## rock-salt ThC (Fm-3m), B substituting for C, 1 in 16
r²SCAN results
substitution energy: 1.15 eV

## monoclinic lanthanum orthovanadate, point defect Ta_V, 1 in 4
SCAN+rVV10 results
remark: doubtful: it includes the strain energy of another functional's geometry
substitution energy: -0.54 eV

## Ba2LaTaO6 (R-3), Mg substituting for Ba, 1 in 6
GGA-PBEsol results
substitution energy: 1.98 eV

## MoCoGa (F4̄3m), vanadium-for-Mo substitution, 1 in 8
HSE results
remark: doubtful: it includes the strain energy of another functional's geometry
substitution energy: -0.17 eV

## HfTaSnS₆ (P3m1), point defect I_S (site 3 of 6), 1 in 24
rVV10 results
substitution energy: 0.61 eV

## CdHgZn2S4 (Pm), Cu substituting for Cd, 1 in 4
r²SCAN results
substitution energy: 1.34 eV

## Hf3Si2 (P4/mbm), Co substituting for Si, 1 in 12
GGA-PBEsol results
substitution energy: 1.88 eV

## Ca₅Ag₂Al (Fmmm), point defect Ge_Al, 1 in 4
HSE results
substitution energy: -0.87 eV

## Ag₃BiSe₄ (I4̄2m), point defect Hg_Ag (site 1 of 2), 1 in 12
r2SCAN+SOC results
remark: doubtful: it includes the strain energy of another functional's geometry
substitution energy: -0.42 eV

## MgRhZn (I4mm), point defect Li_Mg, 1 in 9
HSE results
remark: doubtful: it includes the strain energy of another functional's geometry
substitution energy: 0.38 eV

## NaPd₃Ge₂ (Imma), point defect Pt_Pd (site 2 of 2), 1 in 18
MACE-MPA-0 (machine-learned potential) results
substitution energy: -0.05 eV

## calcium pyroniobate (Ca₂Nb₂O₇) (Fd3̄m), point defect Ba_Nb, 1 in 8
r2SCAN+D3(BJ) results
remark: doubtful: it includes the strain energy of another functional's geometry
substitution energy: 8.05 eV